First-principles data

Crystal	Symmetry	Functional	Volume [Å³ per atom]
rhombohedral Li5O8Ti3	R-3m	r2SCAN+U	8.9
orthorhombic BeNbSi	Pnma	r2SCAN	12.6